Computed values

1. bond-breaking step that turns adsorbed AlClI2 into adsorbed AlClI plus iodine adatom on Al/Co-terminated CoAl(110): rev-vdW-DF2 dTS(Al-I), breaking bond 3.55 Å, rigid-slab imaginary frequency at the first-order saddle point, given as a positive number 17 cm-1, net Bader charge on the adsorbate in the activated complex 0.03 e, ZPE correction to the forward barrier -0.01 eV
2. near-interface oxygen vacancy at SiO2/4H-SiC(11-20), at a depth of 2.0 Å in amorphous SiO2 from interface 1, 2-fold coordinated by Si: r²SCAN (remark: one site in one model; shallow levels aren't counted; the carrier is trapped on other atoms nearby) favoured charge state with the Fermi energy at the 4H-SiC VBM 0.00 e, lowest-formation-energy charge state at the 4H-SiC conduction band minimum -1 e
3. Cu (Fm-3m), cleavage through a sheet of Nb on Cu sites in the (111) plane, 4.52 Nb per nm² or 1 per 4 primitive cells of the plane, neutral cell, cut between atomic planes 2.06 Å apart, with Nb on the relaxed surface after cleaving: r²SCAN QTAIM atomic charge q(Nb) 0.91 e, d_min(Nb-Cu) 2.556 Å, Nb height above the topmost host atom 0.38 Å, μ(Nb) 0.79 μB
4. gas-phase fragmentation of the RuF2(OH)⁻ anion to F⁻ and neutral RuF(OH): ωB97M-V//ωB97X-D3(BJ) (remark: not checked against measurements; a ground state's spin is unsure) energy change on dissociation at 0 K 2.60 eV
5. (101) surface of α-cristobalite SiO2 with 4.9 Q³ silanols/nm², band of the O-H stretch of OH bonded to Ru and Si (one mode per cell) at the reacting site after the step O-H* + Ru(EtCp)(dmpd) → O-Ru(EtCp)* + Hdmpd (dmpd = 2,4-dimethylpentadienyl), 1.6 nm² per periodic cell: r2SCAN+rVV10 (remark: the product may have lower forms) mean length of the bonds involved in the stretch 0.963 Å, Cartesian spring constant between the bonded atoms along the internuclear axis 48.9 eV/Å²
6. free-standing TiO2(001) (α-PbO2-type parent phase, Pbcn, No. 60, thickness of 5 cation layers), pristine surface, indexed using lattice parameters 4.5, 5.5 and 4.9 Å: one-shot HSE06 on r2SCAN+rVV10 orbitals and geometries (remark: not checked against measurements; the k-mesh can miss a band edge) average ionization potential of the two surfaces 7.90 eV
7. one Re atom on free-standing graphene with a N-substituted C monovacancy (3 N atoms replacing the rim atoms): rev-vdW-DF2 on r2SCAN+rVV10 geometries (remark: not checked against measurements; a trap on the path costs more to leave; leaving the opening costs more) activation energy for penetration of the sheet from the site where it lands 2.06 eV
8. amorphous Ga2O3 (a-Ga2O3), Ga atom (with a share of the trapped electrons; neighbours O at 1.87, 1.88 and 1.95 Å; nearest metal Ga at 2.44 Å; 1.71 Å from the defect) at an O vacancy holding one H (charge -1; as H on metal; the missing O was bonded to 3 Ga; nearest metals Ga at 1.5 Å, Ga at 1.7 Å, Ga at 2.2 Å, Ga at 2.9 Å and Ga at 3.4 Å): HSE06 on r2SCAN geometries (remark: such values missed their lab check; a learned potential made the glass; metals trap two of the electrons, and in HSE06 such forms are almost never as stable as charge +1; includes a lasting rearrangement of the glass; the sign means little, as η is near 1) ⁷¹Ga quadrupole coupling constant (C_Q) 23.6 MHz, quadrupolar asymmetry 0.84
9. wurtzite AlN (P63mc), vacancy of N, charge 0, spin 1/2, about Cs symmetry, nucleus: Al with 4 N at 1.88 to 1.89 Å, 3.05 Å from the atom with the most spin: r2SCAN on HSE06 geometries quadrupole coupling constant CQ(²⁷Al) 1.61 MHz, spin density integrated over the atom's Voronoi cell 0.009 electrons
10. Fe (Im-3m), shear plane (112), shear direction [-1-11], remaining stresses zero: RPBE (remark: functionals differ widely for this metal) Cauchy shear stress at 17.5% shear strain 5.20 GPa, Cauchy shear stress at 21% shear strain 5.07 GPa
11. aqueous SiH(OH)2-GeH3 + OH⁻ reaction (Si–Ge cleavage, SiGe cluster model), explicit solvation by 3 further H2O, 1 mol dm⁻³ etchant, by an associative mechanism: r2SCAN-D4/SMD//B3LYP-D4 (remark: this method missed its lab check; the change with temperature is unreliable; ωB97M-V's barriers for Ge and SiGe are far above those from measured etch rates) log10 of the pseudo-first-order Eyring rate constant per bond in s⁻¹ at 80 °C and 1 mol/L etchant 5.7
12. amorphous AlOF, reaction Al(acac)2* + F* + Sn(acac)2(g) → Al(acac)3* + SnF(acac)(g) at a top Al atom (originally bonded to 4 F and 2 O), in a rebuilt form of the surface, 1.39 nm² cell: RPBE//r2SCAN+rVV10 (remark: not checked against measurements; a state may be metastable; crowded by its periodic images; one site of one small amorphous model) reaction energy of the ligand uptake step 1.00 eV
13. gaseous ReCl3, name: rhenium trichloride: ωB97M-V//ωB97X-D3(BJ) (remark: a ground state's spin is unsure; the ion may have a lower form) E(anion//anion) − E(anion//neutral) -0.16 eV
14. reaction Si(SiCl3)Cl2(g) + e⁻ → Si(SiCl3)Cl(g) + Cl⁻(g): CCSD(T)//ωB97X-D3(BJ) (remark: not checked against measurements) thermodynamic threshold (T = 0 K) -0.14 eV
15. amorphous HfO2 with 6.7 OH/nm², reaction O-H* + EtI → O-C2H5* + HI (EtI = iodoethane), 1.19 nm² slab cell, gas phase at 10 Pa: transition-state theory on rev-vdW-DF2//r2SCAN+rVV10 (remark: this method missed its lab check on sticking probabilities; one patch of a glass that a learned potential made; the saddle may be that of another motion) log10 of the site-normalized net reaction rate in s⁻¹ at 150 °C, with competing channels neglected -5.9, log10 of the site-normalized net reaction rate in s⁻¹ at 250 °C, with competing channels neglected -4.9, log10 of the site-normalized net reaction rate in s⁻¹ at 350 °C, with competing channels neglected -4.1, log10 of the site-normalized net reaction rate in s⁻¹ at 450 °C, with competing channels neglected -3.5
16. zinc- and titanium-codoped wurtzite AlN, with 16.7% and 16.7% of cation sites occupied, respectively, (0001) layer biaxially strained by +1%, one Al32Zn8Ti8N48 quasirandom cell, no configurational averaging: PBEsol (remark: not checked against measurements) static dielectric tensor component ε11 = ε22 at constant strain (3 ∥ c) 10.77, εzz (static, z ∥ c) at constant strain 13.89
17. TiN(111), with a full layer of NH in the places of the next N, reaction N-H* + MoO2Cl2 → N-MoOCl2(OH)*, 0.93 nm² cell: RPBE//r2SCAN+rVV10 (remark: not checked against measurements) reaction energy from the separated reactants to the adsorbed products, with the surface annealed 0.17 eV
18. HfF4(100), top Hf atom (originally bonded to 6 F) carrying 3 hfac (the surface has 3 F fewer), 1.52 nm² cell: r2SCAN+rVV10 (remark: a state may be metastable; crowded by its periodic images) Bader charge on Hf 2.96 e, Σq_Bader over the ligands -2.04 e, Hf atom outward displacement 0.19 Å, length of the shortest bond between Hf and a surface atom 2.08 Å, residual coordination number of the Hf atom to the surface 5
19. gas-phase dissociative ionization e⁻ + SnCl4(SMe2) → SnCl4⁺ + Me2S + 2 e⁻: r2SCAN-D4//ωB97X-D3(BJ) (remark: not checked against measurements) thermodynamic threshold (T = 0 K) 11.56 eV
20. reaction [CrF2(H2O)4]⁺(aq) ⇌ [CrF2(OH)(H2O)3](aq) + H⁺(aq): ωB97M-V/SMD//B3LYP-D4 with no outer waters and a literature proton hydration energy (remark: this method missed its lab check; the method's mean absolute error on like measurements is 4.1 log units) pKa (25 °C) 3.2, ΔG° of reaction at 25 °C 18.5 kJ/mol
21. CSi (P63mc), substitutional Se on the Si site at the (6,2) double Shockley stacking fault on the (0001) plane, 4H, Zhdanov sequence towards the Si face, q = 0: r2SCAN (VASP) relaxation volume Ω_rel in the bulk-like region distant from the fault 8.8 Å3
22. the gas-phase dissociative ionization e⁻ + Co(OH)2 → Co(OH)⁺ + OH + 2 e⁻: PBE0-D3(BJ)//ωB97X-D3(BJ) (remark: not checked against measurements) thermodynamic threshold (T = 0 K) 12.17 eV
23. the reaction (EtCp)* → cyclo[C(CHCH3)CHCHCHCH]* + H* on Rh(211): harmonic transition-state theory on rev-vdW-DF2 (remark: this method missed its lab check on barriers) log10 k_fwd (s⁻¹) at 200 °C 10.0, log10 k_fwd (s⁻¹) at 300 °C 10.5, log10 k_fwd (s⁻¹) at 400 °C 10.8, log10 of the reverse rate constant in s⁻¹ at 300 °C, per site at unit coverages 6.3
24. B solute at the Σ9(221)[1-10] STGB in fcc Ir, area per solute atom of 0.89 nm²: RPBE (remark: only its sign in r2SCAN was checked against measurements) change in Griffith work of interfacial separation per solute atom (Rice-Wang, negative if embrittling), solute at the energetically preferred site on either fracture surface 0.09 eV
25. the reaction SiHF* → SiF* + H* on Ni-terminated δ-Ni2Si(100) (axes b < a < c): r2SCAN+rVV10//rev-vdW-DF2 (remark: not checked against measurements) reaction energy with each species adsorbed separately 0.37 eV
26. bulk GaAs (F-43m) in which 3.7% of the gallium sites are occupied by magnesium (impurity density 8.1×10²⁰ cm⁻³), neutral dopants in a periodic supercell, undoped r2SCAN lattice parameters, without SOC: HSE06 on r2SCAN geometries (remark: not checked against measurements) rms hole–defect scattering matrix element of the dopant multiplied by supercell volume Ω, for q = 0.64 Å⁻¹ at 0.34 eV from the valence band maximum 29 eV Å³
27. CoSi2 (Fm-3m), free-standing 1.88 nm thick (110) film, 10 atomic layers, 300 K, current along [001]: r²SCAN (remark: not checked against measurements) width-normalized ballistic conductance at ΔEF = -0.2 eV 12.8 G₀/nm, width-normalized ballistic conductance at ΔEF = -0.1 eV 11.9 G₀/nm, width-normalized ballistic conductance at ΔEF = +0.1 eV 11.8 G₀/nm, width-normalized ballistic conductance at ΔEF = +0.2 eV 12.5 G₀/nm
28. the gas-phase dissociation TaCl4(NEtMe)⁺ → TaCl3(NEtMe)⁺ + Cl: ωB97M-V//ωB97X-D3(BJ) (remark: not checked against measurements; the ion is at best metastable) energy change on dissociation at 0 K 1.71 eV
29. amorphous In-Zn-O with In:Zn = 1:5, O atom (bonded to 1 In and 2 Zn; 3.24 Å from the defect) at an O vacancy holding two H (charge 0; as two H on metals; the missing O was bonded to 3 In; nearest metals In at 2.0 Å, In at 2.3 Å, In at 2.8 Å, Zn at 3.5 Å and Zn at 3.6 Å): r²SCAN (remark: not checked against measurements; a learned potential made the glass; with the core hole its sign may differ) O 1s XPS binding energy shift (initial-state approximation) referenced to the mean of all O sites in the defect-free film -0.51 eV, initial-state O 1s core-level binding energy shift relative to the same atom in the defect-free structure -0.01 eV
30. SiH3(NiPr2) on Si(100)-(2×1) where every dimer carries one OH on one atom and one H on the other, the OH always on the same side of the row, adsorbed as the whole molecule, 0.85 per square nanometre: r2SCAN+rVV10 deformation energy of the surface 0.14 eV, adsorbate distortion energy 0.07 eV, interaction energy between the deformed adsorbate and the deformed surface -0.91 eV, non-local dispersion part of the adsorption energy -0.41 eV
31. InN (indium nitride), interstitial Mg atom (Mg_i): DD-RSH-CAM + a hydrogenic model with r2SCAN's band mass (remark: an unsure finite-size correction; a lower state may be missing; this method missed its lab check) transition level ε(2+/1+) measured from the VBM 0.66 eV, transition level ε(2+/1+) measured down from the CBM 0.02 eV, transition level ε(1+/0) measured from the VBM 0.68 eV, donor ionization energy (1+/0) 0.00 eV
32. free-standing 2H-MoTe2 monolayer with Hf at the Te site: HSE06 (remark: not checked against measurements) formation energy when neutral (from hcp Hf and solid Te) 2.02 eV